BaCuSi (P213), (001) surface, 13.1 Å film
functional: PBEsol
average DOS within approximately ±0.2 eV of the Fermi level: 0.620 states/eV per atom

Co2Te2ClBr (Pmm2, orthorhombic), sheet, 2 layers thick
functional: LDA
average DOS within approximately ±0.2 eV of the Fermi level: 0.594 states/eV per atom
maximum atom-resolved spin moment: 0.000 Bohr magnetons

Mg3IrCu(1 1 0) (Cmcm, orthorhombic), 8.6 Å thick film
functional: MVS
remark: doubtful
average DOS within approximately ±0.2 eV of the Fermi level: 0.341 states/eV per atom

RbCuTe3 (C2/c, monoclinic)
functional: HSE06
remark: doubtful
average DOS within approximately ±0.2 eV of the Fermi level: 0.201 states/eV per atom

fcc ruthenium
functional: LDA
average DOS within approximately ±0.2 eV of the Fermi level: 1.069 states/eV per atom
average v_F: 6.858 10⁵ m/s

Ta3Mo2Rh (Cmmm)
functional: r²SCAN+SOC
average DOS within approximately ±0.2 eV of the Fermi level: 0.396 states/eV per atom

NbW3Mo2 (Imma), (010) surface, 9.5 Å film
functional: PBEsol
average DOS within approximately ±0.2 eV of the Fermi level: 0.879 states/eV per atom

Y2ScRh3, (010) film, slab thickness ca. 14 Å, Miller indices {110} in the underlying cubic lattice, Ir substitution at the outermost Rh positions
functional: optB88-vdW
average DOS within approximately ±0.2 eV of the Fermi level: 0.553 states/eV per atom

HfNb2Mo (P4/mmm)
functional: TM
average DOS within approximately ±0.2 eV of the Fermi level: 1.248 states/eV per atom
average v_F: 4.042 10⁵ m/s

Ba2CaCu2ZnO6(1 0 1) (P4/mmm, tetragonal), 7.3 Å thick film
functional: EV93
average DOS within approximately ±0.2 eV of the Fermi level: 0.431 states/eV per atom

RhPtPd2Ga2(1 1 0) (Pmc21, orthorhombic), 10.8 Å thick film
functional: LDA
average DOS within approximately ±0.2 eV of the Fermi level: 0.549 states/eV per atom

2H-NbTe2 (P63/mmc)
functional: BEEF-vdW
average DOS within approximately ±0.2 eV of the Fermi level: 0.989 states/eV per atom

ScPd, (110) film, around 9 Å in thickness
functional: mBEEF
average DOS within approximately ±0.2 eV of the Fermi level: 0.775 states/eV per atom

CoCr2Te4, (001) film, thickness: approx. 12 Å, indexing: ordered cell, substitution: Se for outermost Te
functional: MVS
average DOS within approximately ±0.2 eV of the Fermi level: 0.415 states/eV per atom
spin polarization near the Fermi level: 76.12 %
maximum atom-resolved spin moment: 3.539 Bohr magnetons

Ni8N(1 1 1) (Fm-3m, cubic), 4.1 Å thick film
functional: HSE06
remark: doubtful: the cells may be in different spin or electronic states, so their differences needn't come from the stated change
average DOS within approximately ±0.2 eV of the Fermi level: 0.189 states/eV per atom
spin polarization near the Fermi level: -45.27 %

Y2ScAu(0 1 0) (Imm2, orthorhombic), 12.7 Å thick film
functional: PBEsol
average DOS within approximately ±0.2 eV of the Fermi level: 1.481 states/eV per atom